Simulation summary

r2SCAN meta-GGA predicts that CuPd (Pm-3m) (in tension along [100], other stresses relaxed) (remark: past the first instability in r2SCAN) has a transverse strain perpendicular to the loading direction and to [010] at 3.1% tensile strain of -1.4 %, a transverse strain perpendicular to the loading direction and to [010] at 3.8% tensile strain of -1.7 %, a transverse strain perpendicular to the loading direction and to [010] at 4.4% tensile strain of -1.9 %, a transverse strain perpendicular to the loading direction and to [010] at 5% tensile strain of -2.2 %, a transverse strain perpendicular to the loading direction and to [010] at 5.6% tensile strain of -2.5 % and a transverse strain perpendicular to the loading direction and to [010] at 6.2% tensile strain of -2.8 %.

r2SCAN+rVV10//rev-vdW-DF2 predicts that Al(N(CH3)2)3 adsorbed on Al-terminated θ-CuAl2(001) precovered with 6.6 I per nm² (1.83 nm² surface supercell) (remark: the same calculation in rev-vdW-DF2 missed its lab check on clean surfaces; it binds differently on the clean surface) has a coverage-induced change in adsorption energy from the clean surface (positive if weaker) of 2.11 eV.